Compound	Symmetry	System	Functional	Result
triclinic BaCdAs2O7	P-1	biaxial ε∥ = +1.5%, (001) plane	GGA-PBEsol	volume 15 Å3/atom
Pt4GeSi3	Pmc21	+1% uniaxial strain along [010]	r²SCAN	distance from germanium to the furthest atom in its first coordination sphere 2.936 angstrom; strain averaged over the two transverse directions -0.337 %